First-principles data

additional rhodium atom in the amorphous ZrO2 matrix, -1 charge state, Fermi level at the middle of the gap, averaged over supercells using the most stable site in each by DD-PBE0 on r²SCAN geometries (remark: not checked against measurements; a learned potential made the glass) => solution energy (against a free Rh atom) -1.31 eV